r2SCAN+rVV10 run on otherwise H-terminated Si(001)-(2×1), reaction Si2Cl6(g) → Si2Cl5* + Cl* (dissociative adsorption) at the two atoms of one dimer (bare Si and bare Si), simulation box cross-sectional area: 2.36 nm2 finished: length of the new Si-Si bond in the product = 2.35 Å, Cl–Si interatomic distance for the new bond in the product structure = 2.08 Å